DFT results

Within transition-state theory on ωB97M-V//r2SCAN+rVV10, the reaction S-H* + WF6 → S-WF5* + HF (first ligand exchange) on sphalerite-type ZnS(110) carrying one H2S per surface Zn atom, one in three dissociated to SH and H (periodic surface cell, 1.22 nm²) (remark: r2SCAN+rVV10 missed its lab check on barriers; the reference surface relaxed to a lower form) is found to have a log₁₀ of the rate of crossing the barrier from the gas, per free site, in s⁻¹, at p = 1 Torr and T = 100 °C of -9.6, a log₁₀ of the rate of crossing the barrier from the gas, per free site, in s⁻¹, at p = 1 Torr and T = 200 °C of -7.5, a log₁₀ of the rate of crossing the barrier from the gas, per free site, in s⁻¹, at p = 1 Torr and T = 300 °C of -6.1, a log₁₀ of the rate of crossing the barrier from the gas, per free site, in s⁻¹, at p = 1 Torr and T = 400 °C of -5.0, a lg(k/s⁻¹), adsorbed state → TS, at 100 °C of -0.9 and a lg(k/s⁻¹), adsorbed state → TS, at 200 °C of 2.0. Within transition-state theory on RPBE//r2SCAN+rVV10, the reaction O-AlMeCl* + H2O → O-AlMe(OH)* + HCl (co-reactant's ligand exchange; following O-H* + AlMe2Cl → O-AlMeCl* + CH4; the grafted Al is bonded to one O and one OH of the surface) on OH-terminated α-cristobalite SiO2(101) with 4.9 OH nm⁻² as single silanols (slab area 1.63 nm² per cell) (remark: r2SCAN+rVV10 missed its lab check on barriers; a higher saddle may lie on the way) is found to have a base-10 logarithm of the forward reaction rate (s⁻¹ per vacant site) for the gaseous reactant at 1 Torr and 200 °C of -5.4, a base-10 logarithm of the forward reaction rate (s⁻¹ per vacant site) for the gaseous reactant at 1 Torr and 300 °C of -4.1, a base-10 logarithm of the forward reaction rate (s⁻¹ per vacant site) for the gaseous reactant at 1 Torr and 400 °C of -3.2, a log10(k_f/s⁻¹) at 100 °C starting from the adsorbed pre-reaction complex of -6.5, a log10(k_f/s⁻¹) at 200 °C starting from the adsorbed pre-reaction complex of -2.5 and a log10(k_f/s⁻¹) at 300 °C starting from the adsorbed pre-reaction complex of 0.1. Within transition-state theory on ωB97M-V//r2SCAN+rVV10, the reaction GeH4(g) + NH2* → NH(GeH3)* + H2(g) (exchange with a surface group; the two bonds swap partners) at a surface In atom on H-passivated InN(0001), except at the reaction site (H on 3 of every 4 surface atoms, including a neighbouring In, 1.30 nm² slab cell) (remark: not checked against measurements; a lower path may exist; the saddle may be that of another motion; the surface rearranged as it relaxed) is found to have a log₁₀ of the rate of crossing the barrier from the gas, per free site, in s⁻¹, at p = 1 Torr and T = 400 °C of 0.0, a log₁₀ of the rate of crossing the barrier from the gas, per free site, in s⁻¹, at p = 1 Torr and T = 550 °C of 0.8, a log₁₀ of the rate of crossing the barrier from the gas, per free site, in s⁻¹, at p = 1 Torr and T = 700 °C of 1.4, a base-10 logarithm of the rate constant (s⁻¹) at 400 °C, with an intermediate as the initial state of 2.6, a base-10 logarithm of the rate constant (s⁻¹) at 550 °C, with an intermediate as the initial state of 4.6 and a base-10 logarithm of the rate constant (s⁻¹) at 700 °C, with an intermediate as the initial state of 6.0. The etch step *TiF + HF(g) → *TiF-F + H (on 1 O) (HF splitting its H-F bond; once the site has reacted with 1 HF) on bare rutile TiO2(110) (1.15 nm² cell) was studied in transition-state theory on ωB97M-V//r2SCAN+rVV10 (remark: not checked against measurements; a higher saddle may lie on the way; sensitive to the slab's thickness), where its log10 of the rate per vacant site in s⁻¹ for barrier crossing from the gas phase, 1 Torr and 250 °C equals 1.2, its log10 of the rate per vacant site in s⁻¹ for barrier crossing from the gas phase, 1 Torr and 600 °C equals 1.8, its log10 of the rate coefficient in s⁻¹ for crossing the activation barrier from the adsorbed state, 25 °C equals -2.8, its log10 of the rate coefficient in s⁻¹ for crossing the activation barrier from the adsorbed state, 250 °C equals 4.1 and its log10 of the rate coefficient in s⁻¹ for crossing the activation barrier from the adsorbed state, 600 °C equals 7.8. Within transition-state theory on rev-vdW-DF2//r2SCAN+rVV10, the etch step (*N)2(*NH)SiH + HF(g) → (*N)2(*NH)SiF + H2(g) (HF replacing H) on β-phase Si3N4(0001) with 6.0 Si-H and 6.0 NH per square nanometre (supercell cross-section 1.50 nm²) (remark: r2SCAN+rVV10 missed its lab check on barriers) is found to have a base-10 logarithm of the reaction rate in s⁻¹ per unoccupied site, starting from the gaseous reactant at 1 Torr and 25 °C of -15.3, a base-10 logarithm of the reaction rate in s⁻¹ per unoccupied site, starting from the gaseous reactant at 1 Torr and 250 °C of -7.6, a base-10 logarithm of the reaction rate in s⁻¹ per unoccupied site, starting from the gaseous reactant at 1 Torr and 600 °C of -3.4, a log₁₀[k(25 °C)/s⁻¹] for reaction from the adsorbed complex of -12.7, a log₁₀[k(250 °C)/s⁻¹] for reaction from the adsorbed complex of -1.9 and a log₁₀[k(600 °C)/s⁻¹] for reaction from the adsorbed complex of 3.9. Within transition-state theory on RPBE//r2SCAN+rVV10, the etch step (*Si)(*SiH)2Si• + COF2(g) → (*Si)(*SiH)2SiF + COF(g) (the dangling bond taking F from COF2) on (110)-oriented silicon in which every top surface atom carries one H atom (supercell cross-section 1.25 nm²) (remark: r2SCAN+rVV10 missed its lab check on barriers; semilocal DFT tends to lower or remove radicals' barriers) is found to have a base-10 logarithm of the reaction rate in s⁻¹ per unoccupied site, starting from the gaseous reactant at 1 Torr and 25 °C of -16.6, a base-10 logarithm of the reaction rate in s⁻¹ per unoccupied site, starting from the gaseous reactant at 1 Torr and 250 °C of -8.3 and a base-10 logarithm of the reaction rate in s⁻¹ per unoccupied site, starting from the gaseous reactant at 1 Torr and 600 °C of -3.6. Within transition-state theory on HSE06-D3(BJ)//r2SCAN+rVV10, the etch step (*Ge)2(*GeH)Ge(OH) + HF(g) → (*Ge)(*GeH)GeF(OH) + *GeH (HF breaking the Ge-Ge back bond) on Ge(100)-2×1 with the dangling bond of every dimer atom saturated by one H (supercell cross-section 1.28 nm²) (remark: r2SCAN+rVV10 missed its lab check on barriers) is found to have a base-10 logarithm of the reaction rate in s⁻¹ per unoccupied site, starting from the gaseous reactant at 1 Torr and 25 °C of -19.8, a base-10 logarithm of the reaction rate in s⁻¹ per unoccupied site, starting from the gaseous reactant at 1 Torr and 250 °C of -10.3, a base-10 logarithm of the reaction rate in s⁻¹ per unoccupied site, starting from the gaseous reactant at 1 Torr and 600 °C of -5.1, a log₁₀[k(25 °C)/s⁻¹] for reaction from the adsorbed complex of -19.1, a log₁₀[k(250 °C)/s⁻¹] for reaction from the adsorbed complex of -5.6 and a log₁₀[k(600 °C)/s⁻¹] for reaction from the adsorbed complex of 1.6. Within transition-state theory on ωB97M-V//r2SCAN+rVV10, the reaction H2O(g) → OH* + H* (dissociative adsorption; OH goes to the Ga atom and H to the Sb atom) at two bonded surface atoms (bare Ga and bare Sb) on clean (110) surface of GaSb (periodic surface cell, 1.58 nm²) (remark: r2SCAN+rVV10 missed its lab check on barriers) is found to have a log₁₀ of the rate of crossing the barrier from the gas, per free site, in s⁻¹, at p = 1 Torr and T = 400 °C of -3.5, a log₁₀ of the rate of crossing the barrier from the gas, per free site, in s⁻¹, at p = 1 Torr and T = 550 °C of -2.3, a log₁₀ of the rate of crossing the barrier from the gas, per free site, in s⁻¹, at p = 1 Torr and T = 700 °C of -1.4, a lg(k/s⁻¹), adsorbed state → TS, at 400 °C of 1.3, a lg(k/s⁻¹), adsorbed state → TS, at 550 °C of 3.4 and a lg(k/s⁻¹), adsorbed state → TS, at 700 °C of 4.9. Within transition-state theory on rev-vdW-DF2//r2SCAN+rVV10, the etch step (*GeH)(*Si)2Si(OH) + HCl(g) → (*GeH)(*Si)SiCl(OH) + *SiH (HCl breaking the Si-Si back bond) on Si0.5Ge0.5(100) with Si–Ge heterodimers capped by OH at Si and H at Ge, on alternate sides of the row (site Si initially bonded to O (1.66 Å), Si (2.35 Å), Si (2.37 Å) and Ge (2.47 Å), 1.22 nm² cell) (remark: r2SCAN+rVV10 missed its lab check on barriers; a lower path may exist; one random arrangement of the alloy) is found to have a log10 of the rate per vacant site in s⁻¹ for barrier crossing from the gas phase, 1 Torr and 25 °C of -13.4, a log10 of the rate per vacant site in s⁻¹ for barrier crossing from the gas phase, 1 Torr and 250 °C of -6.5, a log10 of the rate per vacant site in s⁻¹ for barrier crossing from the gas phase, 1 Torr and 600 °C of -2.7, a log10 of the rate coefficient in s⁻¹ for crossing the activation barrier from the adsorbed state, 25 °C of -10.7, a log10 of the rate coefficient in s⁻¹ for crossing the activation barrier from the adsorbed state, 250 °C of -0.7 and a log10 of the rate coefficient in s⁻¹ for crossing the activation barrier from the adsorbed state, 600 °C of 4.6. Within transition-state theory on r2SCAN+rVV10, the reaction CoCp(CO)2 → Co(C5H5)(CO)* + CO (neutral ligand's displacement) on hydroxylated α-Al2O3(0001), with 15.3 bridging OH per nm² (1.37 nm² cell) (remark: not checked against measurements; a spin crossing wasn't calculated; a structure isn't fully relaxed; its electronic state is in doubt) is found to have a log₁₀ of the rate of crossing the barrier from the gas, per free site, in s⁻¹, at p = 1 Torr and T = 100 °C of -12.8, a log₁₀ of the rate of crossing the barrier from the gas, per free site, in s⁻¹, at p = 1 Torr and T = 200 °C of -9.9, a log₁₀ of the rate of crossing the barrier from the gas, per free site, in s⁻¹, at p = 1 Torr and T = 300 °C of -8.0, a log₁₀ of the rate of crossing the barrier from the gas, per free site, in s⁻¹, at p = 1 Torr and T = 400 °C of -6.6, a lg(k/s⁻¹), adsorbed state → TS, at 100 °C of -10.2 and a lg(k/s⁻¹), adsorbed state → TS, at 200 °C of -5.1. The reaction H2 → H* + H* (dissociative adsorption) on bare RuO2(110) (1.18 nm² cell) was studied in transition-state theory on rev-vdW-DF2//r2SCAN+rVV10 (remark: r2SCAN+rVV10 missed its lab check on barriers; its electronic state is in doubt; r2SCAN+rVV10's magnetism here may be an artefact), where its log₁₀ of the rate of crossing the barrier from the gas, per free site, in s⁻¹, at p = 1 Torr and T = 100 °C equals 4.9, its log₁₀ of the rate of crossing the barrier from the gas, per free site, in s⁻¹, at p = 1 Torr and T = 200 °C equals 4.6, its log₁₀ of the rate of crossing the barrier from the gas, per free site, in s⁻¹, at p = 1 Torr and T = 300 °C equals 4.4, its log₁₀ of the rate of crossing the barrier from the gas, per free site, in s⁻¹, at p = 1 Torr and T = 400 °C equals 4.2, its lg(k/s⁻¹), adsorbed state → TS, at 100 °C equals 8.5 and its lg(k/s⁻¹), adsorbed state → TS, at 200 °C equals 9.3.